{"formula": "non-crystalline In-Ga oxide of metal composition In:Ga = 2:1", "case": "Ga atom (neighbours O at 1.81, 1.86, 1.92 and 1.97 Å; nearest metal Ga at 2.85 Å; 3.72 Å from the defect) at an O vacancy (charge +2; the missing O was bonded to 2 In and 1 Ga; nearest metals Ga at 2.0 Å, In at 2.3 Å, In at 2.5 Å, Ga at 2.7 Å and In at 3.0 Å)", "xc": "HSE06 ΔSCF on r2SCAN geometries", "remark": "not checked against measurements; a learned potential made the glass; without the cell's charged background, about 0.2 eV higher per unit of positive charge", "Ga 2p core-level shift (CLS) from the mean Ga binding energy in the pristine film [eV]": 0.42}
{"formula": "amorphous In-Ga oxide (In:Ga = 1:2)", "case": "Ga atom (neighbours O at 1.82, 1.83, 1.84 and 1.97 Å; nearest metal Ga at 3.07 Å; 2.31 Å from the defect) at interstitial H (charge +1; as a hydroxyl; nearest metals Ga at 2.3 Å, In at 2.6 Å, In at 2.6 Å, Ga at 2.7 Å and Ga at 2.7 Å)", "xc": "r2SCAN ΔSCF", "remark": "not checked against measurements; a learned potential made the glass; without the cell's charged background, about 0.2 eV higher per unit of positive charge", "Ga 2p core-level shift (CLS) from the mean Ga binding energy in the pristine film [eV]": 0.13}
{"formula": "amorphous In-Ga-Zn oxide (In:Ga:Zn = 1:3:6)", "case": "Ga atom (neighbours O at 1.83, 1.88 and 1.94 Å; H at 1.57 Å; nearest metal Zn at 3.04 Å; 1.57 Å from the defect) at an O vacancy with one H 4.2 Å away (charge -1; as H on metal; the missing O was bonded to 1 Ga and 3 Zn; the metals nearest to the vacant site are Zn at 1.4 Å, Zn at 1.4 Å, Zn at 1.6 Å, Zn at 3.4 Å and Zn at 3.4 Å)", "xc": "HSE06 ΔSCF on r2SCAN geometries", "remark": "not checked against measurements; a learned potential made the glass; metals trap two of the electrons, and in HSE06 such forms are almost never as stable as charge +1; without the cell's charged background, about 0.2 eV higher per unit of positive charge", "Ga 2p core-level shift (CLS) from the mean Ga binding energy in the pristine film [eV]": -0.25}
{"formula": "amorphous indium gallium zinc oxide with an atomic ratio of In:Ga:Zn = 3:2:1", "case": "Ga atom (neighbours O at 1.87, 1.90, 1.93, 1.97 and 1.98 Å; nearest metal In at 2.98 Å; 2.38 Å from the defect) at interstitial H (charge +1; as a hydroxyl; nearest metals Ga at 2.4 Å, In at 2.6 Å, Ga at 2.7 Å, Ga at 3.1 Å and Ga at 3.2 Å)", "xc": "LAK ΔSCF on r2SCAN geometries", "remark": "not checked against measurements; a learned potential made the glass; includes a lasting rearrangement of the glass; without the cell's charged background, about 0.2 eV higher per unit of positive charge", "Ga 2p core-level shift (CLS) from the mean Ga binding energy in the pristine film [eV]": -0.09}
{"formula": "amorphous In-Ga-Zn oxide (In:Ga:Zn = 1:2:1)", "case": "Ga atom (neighbours O at 1.89, 1.90, 1.93 and 2.25 Å; H at 1.62 Å; nearest metal Zn at 2.91 Å; 1.62 Å from the defect) at an O vacancy holding two H (charge 0; as two H on metals; the missing O was bonded to 2 Ga and 1 Zn; nearest metals Ga at 1.7 Å, Zn at 2.6 Å, Ga at 2.6 Å, Ga at 3.1 Å and Ga at 3.1 Å)", "xc": "LAK ΔSCF on r2SCAN geometries", "remark": "not checked against measurements; a learned potential made the glass; includes a lasting rearrangement of the glass", "Ga 2p core-level shift (CLS) from the mean Ga binding energy in the pristine film [eV]": -0.01}